DFT results

| Crystal | Space group | System | Theory | Remark | Result |
|---|---|---|---|---|---|
| bulk Fe | Im-3m | etch reaction Fe(s) + CH3COOH(g) → Fe(CH3COO)(g) + 0.5 H2(g) | r2SCAN+rVV10 | - | overall reaction energy per removed atom 3.33 eV |
| Ga-Zn-O in the amorphous phase (Ga:Zn at. ratio 2:1) | - | Ga atom (bonded to 4 O; 3.93 Å from the defect) at an O vacancy holding two H (charge +2; as one H on metal and a hydroxyl; the missing O was bonded to 2 Ga and 2 Zn; nearest metals Ga at 1.9 Å, Zn at 1.9 Å, Ga at 2.4 Å, Zn at 2.5 Å and Zn at 3.3 Å) | r²SCAN | such values missed their lab check; a learned potential made the glass; the sign means little, as η is near 1 | NQCC C_Q for Ga-71 -13.9 MHz; η (EFG) 0.92 |
| beta-Ga2O3 (C2/m) containing 1.6×10²¹ rhenium atoms per cubic centimeter in place of 4.17% of its gallium atoms | - | ordered neutral dopants, site CN = 6 (O neighbors), undoped-host lattice (r2SCAN), site sym. m, w/o SOC | TASK on r2SCAN geometries | not checked against measurements; dopant states pin the Fermi level, so the carrier count is an estimate | average position of the lowest minority-spin Re d state in the conduction band above E_VBM 4.25 eV; E_min(Re d, minority spin, CB) − E_VBM 4.18 eV; top of the lowest Re d level in the minority-spin channel of the conduction band above the valence band maximum 4.29 eV; filling of the lowest minority-spin Re d level in the conduction band 97 %; PDOS weight on Re of the lowest minority-spin Re-d conduction-band level 83 % |
| (101) surface of α-cristobalite SiO2 with 4.9 Q³ silanols/nm² | - | band of the Si-O stretch of OH bonded to La and Si (one mode per cell) at the reacting site after the step La-O-H* + Hf(NMe2)4 → La-O-Hf(NMe2)3* + HNMe2 (earlier: LaCp3 binds at O-H and loses Cp as CpH, then H2O replaces the grafted group's Cp with OH, releasing CpH (twice)), lateral cell size 1.6 nm² | GGA-PBEsol | another conformer than in r2SCAN+rVV10; other bonds also changed, which the equation doesn't show; the product may have lower forms | mean internuclear distance r of the bonds taking part in the stretch 1.657 Å |
| In-Zn-O in the amorphous phase (In:Zn at. ratio 1:2) | - | O atom (bonded to 2 In and 2 Zn; 3.77 Å from the defect) at an O vacancy (charge +2; the missing O was bonded to 5 Zn; nearest metals Zn at 2.0 Å, Zn at 2.1 Å, Zn at 2.1 Å, Zn at 2.5 Å and Zn at 2.5 Å) | HSE06 on r2SCAN geometries | such values missed their lab check; a learned potential made the glass; includes a lasting rearrangement of the glass | nuclear quadrupole coupling constant C_Q of ¹⁷O -2.90 MHz |
| GaMe3 adsorbed on GaN(0001), with H on three in four of the top Ga atoms | - | coverage 0.95 per nm², reacted: split into GaC2H6 (on H) and CH3 (on Ga), 1 Ga-C bond opened | r2SCAN+rVV10 | not checked against measurements; the slab has an unscreened polarization field; other products may be lower | reaction energy for chemisorption from the gas, with reaction at the surface (negative = exothermic) -2.03 eV |
| zincblende gallium monoarsenide | - | sulfur-for-arsenic substitution paired with an arsenic vacancy (SAs–VAs), M_tot = 0 μ_B at q = 0, M_tot = 1 μ_B at q = -1 | HSE | the same atoms are lower as another defect; it has rearranged away from the named sites; one vibration describes it poorly; such values missed their lab check | Huang–Rhys factor in charge state 0, starting from the geometry of charge state -1 54; effective vibrational energy ħΩ of the charge 0 state along the 0/-1 configuration coordinate 10 meV; Huang–Rhys factor in charge state -1, starting from the geometry of charge state 0 82; effective vibrational energy ħΩ of the charge -1 state along the 0/-1 configuration coordinate 9 meV; emission FWHM at 0 K for hole capture in charge state -1 0.08 eV |
| orthorhombic iridium monosilicide | Pnma, orthorhombic | Na impurity, element-rich limits at μ_i = μ_i(pure element) or where a vacancy formation energy reaches zero, other compounds neglected | RPBE on r2SCAN geometries | not checked against measurements | Q_int (equilibrium, Ir-rich, from the most stable site) 2.78 eV; Q_int (equilibrium, Si-rich, from the most stable site) 4.01 eV |
| adsorbate-free ZrN(100) | - | ordered monolayer of the phosphonic acid C12H27O3P (R-PO(OH)2 → RPO3H* + ½ H2, R = dodecyl), coverage 3.82 molecules nm⁻², 2 per surface cell | optB88-vdW on rev-vdW-DF2 geometries | not checked against measurements; noisy by about 0.05 eV | work function Φ of the uncoated substrate 2.70 eV |
| aqueous Hf-O scission with F⁻ as the etching species (Hf(OH)3-OHf(OH)3 cluster for HfO2) | - | extra explicit waters: 2, etchant: 1 M, path: new group binds to the metal first | r2SCAN-D4/SMD//B3LYP-D4 | this method missed its lab check; the metal has fewer neighbors than in many solids, so may react far more easily than its film; the metal may hold too few waters; ωB97M-V's barriers on metals are below measured ones; forms with a further bridge, which can be much lower, were left out | Gibbs energy of activation at 25 °C taken as the largest increase from the reactants or any preceding minimum 48.8 kJ mol⁻¹; common logarithm of the transition-state theory (TST) rate per bond per second in 1 molar etchant at 25 °C 4.2 |
| Rh(100) slab with adsorbed Al(acac)(CH3)2 | - | acac: acetylacetonate | rev-vdW-DF2 | - | shortest C–Rh bond length between adsorbate and surface 2.11 Å; shortest O–Rh bond length between adsorbate and surface 2.14 Å; length of the Al–C bond in the adsorbed state 1.97 Å; largest C-C bond length inside the adsorbate 1.51 Å; length of the Al–O bond in the adsorbed state 1.86 Å; length of the C–O bond in the adsorbed state 1.40 Å |
| amorphous Si3N4 with 4.3 NH2 and 4.3 NH per nm² | - | etch step (*N)3SiF + HCl(g) → (*N)2SiClF + *NH (HCl breaking the Si-N back bond), at the Si that starts bonded to F at 1.60, N at 1.73, N at 1.76 and N at 1.78 Å, whose 1.73 Å bond breaks, 1.16 nm² cell | transition-state theory on RPBE//r2SCAN+rVV10 | r2SCAN+rVV10 missed its lab check on barriers; a higher saddle may lie on the way; a lower path may exist; a proton is already shared or passed in the adsorbed state; its edge-sharing tetrahedra may be unusually reactive; one patch of a glass that a learned potential made; one site of one small amorphous model; the surface is metastable, as it has a lower form | log₁₀ of the surface reaction rate constant k (s⁻¹) from the adsorbed state at 25 °C -10.9; log₁₀ of the surface reaction rate constant k (s⁻¹) from the adsorbed state at 250 °C -0.9; log₁₀ of the surface reaction rate constant k (s⁻¹) from the adsorbed state at 600 °C 4.5 |